crystal, symmetry, system, functional, remark, result
Al2NP, R3m, +0.8% uniaxial strain along [1-100], BLYP, -, "energy relative to the unstrained structure 0.424 meV per atom; uniaxial stress (+ tensile, − compressive) 1.106 GPa"
HfZr5N6, Pmmm, +5.4% shear strain between [010] and [100], PET-OMat-S (machine-learned potential), -, energy relative to the unstrained structure 11.35 meV per atom; shear stress component 5.745 GPa
Li6Mg5Al, P3m1, -, PET-MAD-S 1.6 (machine-learned potential), without LO-TO splitting, highest Γ-point phonon frequency 331 cm^-1
CdSc, "Pm3̄m, cubic", on the lattice of ScAg, r²SCAN, -, bulk modulus K 108 GPa